Calculated properties

r²SCAN predicts that Mo2Al3 (Fdd2) has an electron-phonon coupling constant λ of 0.562 and an electrons' mean free path at 300 K of 2.429 nm.
r²SCANh predicts that Ba3SrGe2Se8 (Pm, No. 6) (remark: doubtful: it includes the strain energy of another functional's geometry) has an energy of mixing from Ba2GeSe4 and Sr2GeSe4 in the P21/m structure of -2.868 meV/atom.
r²SCAN gives Pb2CdSnTe4 (P4mm, No. 99) ((110) biaxial strain, ε = -0.8%) a volume of 32.2 Å³ per atom.
GGA-PBEsol gives Zn3AsCl3 (Pm, No. 6) a hole mass (harmonic mean over directions) of 0.291 m_e, a shear modulus (Hill average) of 12.46 GPa, a Young's modulus (Hill average) of 32.40 GPa, a Poisson's ratio (Hill average) of 0.300, a longitudinal speed of sound in a polycrystal of 3.494 km/s and a transverse speed of sound in a polycrystal of 1.866 km/s.